Compound; System; Theory; Remark; Zero-point correction to the solution energy at the most stable site (from Ar gas) [eV]
additional Ar atom in a-Ta2N; average over simulation cells; DFT-r2SCAN; "not checked against measurements; the glass itself settled at a site, which makes this unsure; a most stable site has a host atom moved to another place, and a lower one may have been missed; a site's energy may be too low, if the glass itself settled; a learned potential made the glass"; 0.04